First-principles data

We ran r2SCAN+rVV10 on one tungsten adatom on a 1×1 commensurate rhodium overlayer two atomic layers thick on Ru(0001) (remark: this method missed its lab check on metal adatoms; the slab's magnetism may be an artefact; the added element's arrangement is assumed) and found that its adsorption energy from the free atom (negative if bound) is -6.800 eV.
When a Rh adatom on Mg(0001) is calculated with PBEsol (remark: the same calculation in r2SCAN+rVV10 missed its lab check on metal adatoms), the adsorption energy from the free atom (negative if bound) is -5.109 eV.